Computed values

Within LDA, C<sub>12</sub>H<sub>36</sub>Cl<sub>12</sub>O<sub>6</sub>S<sub>6</sub>Tc<sub>3</sub> (space group No. 2) is found to have a largest spin moment on one atom of 2.175 μB.
the magnesium ruthenium palladium silicide Mg<sub>3</sub>RuPd<sub>2</sub>Si<sub>3</sub> (space group No. 189) was studied in PBEsol, where its density of states within about 0.2 eV of the Fermi level equals 0.429 states/eV per atom.
Within PBEsol, Cu<sub>2</sub>ZnGeTe<sub>4</sub> (space group No. 121) is found to have a formation energy of -0.14 eV/atom.
C22H12N2O2S (space group P-1) (at 1 GPa) was studied in optB88-vdW, where its calculated band gap equals 0.83 eV.
the platinum antimonide Pt<sub>7</sub>Sb (space group No. 225) was studied in LDA (remark: doubtful: it includes the strain energy of another functional's geometry), where its formation energy equals -0.07 eV/atom.
the iridium thallium bismuth oxide IrTl<sub>2</sub>BiO<sub>8</sub> (space group No. 65) was studied in TM (remark: doubtful: it includes the strain energy of another functional's geometry), where its formation energy equals -0.78 eV/atom.
Within PBEsol, stannite-type Cu<sub>2</sub>ZnSnS<sub>4</sub> (ε = +2.25% along [110], all other strain components zero) is found to have an energy relative to the unstrained cell of 3.626 meV/atom and a uniaxial stress, positive in tension of 2.806 GPa.
Within PET-OMat-S (machine-learned potential), Os4Pd5 (space group I4/mmm) is found to have a lowest optical phonon at the zone centre (negative if imaginary) of 83.75 cm⁻¹.
the barium bismuth oxide Ba<sub>2</sub>Bi<sub>2</sub>O<sub>7</sub> (space group No. 12) was studied in MS2, where its mean electron effective mass equals 0.62 m_e.
YLuH2O2S2 (space group Pm) (-1.2% biaxial strain in the (001) plane) was studied in HSE06, where its mean electron effective mass equals 1.24 m_e.
Within r²SCAN, intermetallic PuGa<sub>3</sub> (space group No. 221) is found to have a volume of 19.0 Å³/atom.
cubic CaSiO<sub>3</sub> perovskite (space group No. 221) was studied in DD-r2SCANH, where its calculated smallest direct gap equals 8.424 eV.
Within PET-OMat-S (machine-learned potential), intermetallic Co<sub>4</sub>Pd<sub>5</sub>Ni (space group No. 10) is found to have a volume of 13.3 Å³/atom.
Within r²SCAN, CaCdC2O6 (space group R-3) (remark: without LO-TO splitting) is found to have a highest zone-center phonon frequency of 1423 cm-1.
Within HSE06, the scandium titanium oxide Sc<sub>2</sub>Ti<sub>2</sub>O<sub>7</sub> (space group No. 227) is found to have a volume of 10.7 Å³/atom.
Within PBEsol, Ti2W2CoPt3Si8 (space group C2/m) (at 8 GPa) is found to have a lattice constant a of 9.302 Å, a lattice constant b of 6.703 Å, a lattice constant c of 8.335 Å, a density of 10.21 g/cm³, a mean distance to the nearest neighbour of 2.403 Å and a shortest distance from Pt to its first shell of neighbours of 2.424 Å.
Within HSE06, AuCu2Li (space group I-4m2) (+1.6% biaxial strain in the (110) plane) is found to have a calculated band gap of 0.00 eV.
Within LDA, C2F3N (space group Cmc21) (at 3 GPa) is found to have a calculated band gap of 6.73 eV.
the beryllium cadmium mercury selenide Be<sub>6</sub>CdHgSe<sub>8</sub> (space group No. 216) was studied in PBEsol (remark: without LO-TO splitting), where its highest zone-center phonon frequency equals 521 cm-1.
Within MACE-MPA-0 (machine-learned potential), Mn2SnGe (space group I4mm) (+3% biaxial strain in the (001) plane) is found to have an energy relative to the unstrained cell of 4.394 meV/atom and a mean in-plane stress, positive in tension of 1.377 GPa.
the neodymium iridium antimonide NdIrSb (space group No. 109) was studied in SevenNet-l3i5 (machine-learned potential), where its formation energy equals -0.78 eV/atom.
Within PBEsol, the ytterbium nickel germanide YbNi<sub>2</sub>Ge<sub>2</sub> (space group No. 139) (+3% strain applied along the [001] axis) (remark: doubtful: two programs disagree under PBEsol) is found to have a density of states within about 0.2 eV of the Fermi level of 0.650 states/eV per atom and an energy relative to the unstrained cell of 4.542 meV/atom.
the hafnium silicide Hf<sub>3</sub>Si<sub>2</sub> (space group No. 127) was studied in HSE06, where its density of states within about 0.2 eV of the Fermi level equals 0.473 states/eV per atom.
the platinum ruthenium fluoride PtRuF<sub>6</sub> (space group No. 149) was studied in r²SCAN, where its density of states within about 0.2 eV of the Fermi level equals 0.386 states/eV per atom and its largest spin moment on one atom equals 0.635 μB.
the copper mercury fluoride CuHgF<sub>5</sub> (space group No. 12) was studied in PBEsol, where its lattice constant a equals 9.958 Å, its lattice constant b equals 3.840 Å, its lattice constant c equals 6.411 Å, its density equals 6.230 g/cm³, its mean distance to the nearest neighbour equals 1.935 Å and its β of the conventional cell equals 128.7 °.
the cadmium hafnium fluoride CdHfF<sub>6</sub> (space group No. 148) (under an applied pressure of 6 GPa) was studied in GW (G0W0@PBE), where its calculated band gap equals 8.84 eV.
cubic Laves phase ScNi<sub>2</sub> (-1% strain applied along the [001] axis) was studied in r²SCAN, where its density equals 6.734 g/cm³, its mean distance to the nearest neighbour equals 2.548 Å, its shortest distance from Sc to its first shell of neighbours equals 2.818 Å, its longest distance from Sc to its first shell of neighbours equals 2.963 Å and its mean transverse strain equals 0.365 %.
Hf<sub>4</sub>C<sub>2</sub>AsSe (space group No. 187) (-2.25% (0001) biaxial strain, out-of-plane dimension fixed) was studied in TPSS, where its density of states within about 0.2 eV of the Fermi level equals 0.292 states/eV per atom.
Within PBEsol, HfTiSi<sub>2</sub>O<sub>8</sub> (space group No. 143) is found to have a formation energy of -2.93 eV/atom.
Within r²SCAN, the titanium nitride Ti<sub>3</sub>N<sub>2</sub> (space group No. 167) is found to have a volume of 11.2 Å³/atom.
Within r²SCAN, intermetallic MoIr<sub>3</sub>Co<sub>2</sub> (space group No. 187) is found to have a density of 16.12 g/cm³, a mean distance to the nearest neighbour of 2.620 Å, a lattice constant a of 2.716 Å, a lattice constant c of 12.74 Å and a mean distance from the Ir site to its 12 nearest neighbours of 2.678 Å.
Within MACE-MPA-0 (machine-learned potential), NiLi8 (space group I4/mmm) is found to have a formation energy of 0.05 eV/atom.